Simulation summary

1. tetragonal MnCo3Pd2Ni2 [P-4m2, #115]: HSE06 DOS near EF (about ±0.2 eV) 0.377 states/eV per atom, spin polarization around the Fermi energy -40.45 %, maximum spin magnetic moment on a single atom 4.027 Bohr magnetons
2. trigonal calcium metavanadate [P-31m, #162]: HSE06 ΔHf -2.60 eV/atom; vs expt.: CaV2O6 (C2/m): formation enthalpy = -2330 kJ/mol, or -2.683 eV/atom (298 K)